[PBEsol] Th2Co3Au (P-6m2, no. 187) (remark: doubtful: the cell and its end members may not have kept one structure): ThAu2–ThCo2 mixing energy (P6/mmm endmembers as reference) = 142.5 meV/atom